First-principles data

Compound  Case  Method  Remark  Result
Si dangling bond (backed by two Si and one Ge) with B in place of the Si near the interface of SiO2 on Si0.5Ge0.5(001) strained to Si  at a depth of 0.8 Å in the Si0.5Ge0.5 from interface 2  HSE06  one site in one model; not checked against measurements  passivation reaction energy (negative if exothermic) exchanging atoms with α-rhombohedral B and Si (Fermi level at mid-gap of Si0.5Ge0.5) 0.74 eV
a Si dangling bond (backed by three O) with B in place of the Si near the interface of SiO2 on Si0.75Ge0.25(001) strained to Si  3.6 Å into the amorphous SiO2 from interface 2  HSE06  one site in one model; not checked against measurements  passivation reaction energy (negative if exothermic) exchanging atoms with α-rhombohedral B and Si (Fermi level at mid-gap of Si0.75Ge0.25) -1.12 eV